{"formula": "cubic diamond (C)", "case": "O_C-B_C associate, charge -2, spin 1/2, about C1 symmetry, nucleus: C with 3 C at 1.45 to 1.47 Å, 2.95 Å from the atom with the most spin", "xc": "HSE", "A_iso(¹³C) [MHz]": 48.7, "b(¹³C) (where A∥ = a + 2b) [MHz]": 13.9, "Voronoi spin population of the atom [electrons]": 0.113, "l = 0 projected spin population in the atom's PAW sphere [electrons]": 0.009, "atomic p spin population ρp (PAW sphere) [electrons]": 0.073}
{"formula": "4H-SiC", "sg": "P63mc", "case": "Mg on Si's site next to P on Si's site, 4H polytype, charge +1, spin 1, on the quasi-cubic site of Si and the quasi-cubic site of Si, about C1 symmetry, nucleus: C with 3 Si at 1.85 to 1.87 Å and 1 Mg at 2.15 Å, with the most spin", "xc": "DD-PBE0 on HSE06 geometries", "A_iso(¹³C) [MHz]": 17.9, "b(¹³C) (where A∥ = a + 2b) [MHz]": 22.8, "Voronoi spin population of the atom [electrons]": 0.482}